Calculated properties

Crystal  Symmetry  Case  Functional  Surface formation energy [J/m2]
CrSb₂S₄Br (203̄)  C2/m  -  DFT-r2SCAN  0.1
ZnSrH₄ (112)  I4₁/a  -  DFT-r2SCAN  0.4
Cd4Te3Se  Pmm2  (001) surface  DFT-r2SCAN  0.4
InNb₆Sb (312)  Pm3̄  -  DFT-r2SCAN  2.1